formula & system & theory & remark & result \\
\hline
a W vacancy near the interface of h-BN on monolayer WSe2 & 3.2 Å into the monolayer WSe2 from interface 2, at a site bonded to 6 Se & HISS & one site in one model; includes a wider rearrangement of the stack; not converged with the cell's size; the same calculation in HSE06 missed its lab check & E$_{t}$ − E$_{V}$ (+1/0, ML WSe$_{2}$) 0.03 eV \\
near-interface W vacancy in the amorphous HfO$_{2}$/monolayer WSe$_{2}$ stack & 3.2 Å into the monolayer WSe2 from interface 2, at a site bonded to 6 Se & r2SCAN+rVV10 & one site in one model; the carrier is trapped on other atoms nearby; a broken-symmetry spin state; the same calculation in HSE06 missed its lab check & E$_{t}$ − E$_{V}$ (-1/-2, ML WSe$_{2}$) 0.57 eV \\
extra hydrogen atom in an interstitial position near the boundary between Al$_{2}$O$_{3}$ (amorphous) and WSe$_{2}$ (monolayer) & 0.4 Å into the monolayer WSe2 from interface 2, bonded to 1 O at charge +1, bonded to 2 Al at charge -1 & HSE06+D3(BJ) & one site in one model; a metastable level; its depth differs with its charge; this method missed its lab check & E$_{t}$ − E$_{V}$ (0/-1, ML WSe$_{2}$) 0.05 eV; (0/-1) transition level below the conduction band minimum of monolayer WSe$_{2}$ 1.70 eV; trap energy E$_{T}$ − E$_{V}$ for the 0/-1 transition, with respect to the a-Al$_{2}$O$_{3}$ valence band 2.25 eV; E$_{CBM}$(a-Al$_{2}$O$_{3}$) − ε(0/-1) 3.19 eV \\